Calculated properties

Q: What does r2SCAN+rVV10 give for hydroxylated MgO(111) with 13.1 of its 13.1 bridging OH groups per nm² replaced by Br (0.92 nm² supercell) (remark: a rebuilt layer, which a real surface needn't reach)?
A: The average Bader charge on added Br atoms coordinated to 2 Mg is -0.84 e and the average Br-Mg distance for added Br with 2 bonded Mg neighbors is 2.508 Å.